Calculated properties

Q: What does r2SCAN meta-GGA give for orthorhombic ruthenium diboride?
A: The ρ(300 K) for 8 nm × 8 nm wire from r2SCAN is 40.6 μΩ·cm.

Task: estimate the r2SCAN meta-GGA result for Zr$_{2}$As$_{3}$Se [P4mm].
Answer: ρ(300 K) for 8 nm × 8 nm wire from r2SCAN 35.1 μΩ·cm

Task: estimate the r2SCAN meta-GGA result for Er$_{3}$CSe$_{2}$ [P$\bar{3}$m1].
Answer: ρ(300 K) for 8 nm × 8 nm wire from r2SCAN 52.8 μΩ·cm

Task: estimate the r2SCAN meta-GGA result for Mg2ZnAl3 [P63/mmc].
Answer: ρ(300 K) for 8 nm × 8 nm wire from r2SCAN 18.7 μΩ·cm

Task: estimate the r2SCAN meta-GGA result for Sc4TaN5 [C2/m].
Answer: ρ(300 K) for 8 nm × 8 nm wire from r2SCAN 34.6 μΩ·cm

Q: What does r2SCAN meta-GGA give for LuGe$_{2}$ [Cmcm]?
A: The ρ(300 K) for 8 nm × 8 nm wire from r2SCAN is 26.8 μΩ·cm.

Task: estimate the r2SCAN meta-GGA result for Sc$_{3}$SiSe$_{2}$ [Immm].
Answer: ρ(300 K) for 8 nm × 8 nm wire from r2SCAN 28.7 μΩ·cm

Q: What does r2SCAN meta-GGA give for LaPdGa$_{6}$ [P4/mmm]?
A: The ρ(300 K) for 8 nm × 8 nm wire from r2SCAN is 36.8 μΩ·cm.

Task: estimate the r2SCAN meta-GGA result for Mg3TiNi2 [Fd-3m].
Answer: ρ(300 K) for 8 nm × 8 nm wire from r2SCAN 52.6 μΩ·cm

Q: What does r2SCAN meta-GGA give for Hf$_{4}$ZrC$_{4}$ [C2/m]?
A: The ρ(300 K) for 8 nm × 8 nm wire from r2SCAN is 30.1 μΩ·cm.

Q: What does r2SCAN meta-GGA give for Ti$_{4}$ON [P2/m]?
A: The ρ(300 K) for 8 nm × 8 nm wire from r2SCAN is 32.5 μΩ·cm.

Q: What does r2SCAN meta-GGA give for La$_{5}$AsTe$_{4}$ [Immm]?
A: The ρ(300 K) for 8 nm × 8 nm wire from r2SCAN is 38.4 μΩ·cm.

Q: What does r2SCAN meta-GGA give for Sc$_{2}$MgO [R$\bar{3}$m]?
A: The ρ(300 K) for 8 nm × 8 nm wire from r2SCAN is 66.3 μΩ·cm.

Q: What does r2SCAN meta-GGA give for BaAu$_{4}$Ga$_{4}$ [I4/m]?
A: The ρ(300 K) for 8 nm × 8 nm wire from r2SCAN is 43.0 μΩ·cm.

Q: What does r2SCAN meta-GGA give for Ag$_{5}$InSn [P2$_{1}$/m]?
A: The ρ(300 K) for 8 nm × 8 nm wire from r2SCAN is 19.6 μΩ·cm.

Task: estimate the r2SCAN meta-GGA result for Zr$_{3}$ON [C2/m].
Answer: ρ(300 K) for 8 nm × 8 nm wire from r2SCAN 77.1 μΩ·cm

Task: estimate the r2SCAN meta-GGA result for Pd$_{5}$Al$_{6}$ [P$\bar{3}$m1].
Answer: ρ(300 K) for 8 nm × 8 nm wire from r2SCAN 22.9 μΩ·cm

Task: estimate the r2SCAN meta-GGA result for Zr2AgCd [P4mm].
Answer: ρ(300 K) for 8 nm × 8 nm wire from r2SCAN 39.4 μΩ·cm

Task: estimate the r2SCAN meta-GGA result for V$_{2}$BC [Cmcm].
Answer: ρ(300 K) for 8 nm × 8 nm wire from r2SCAN 33.1 μΩ·cm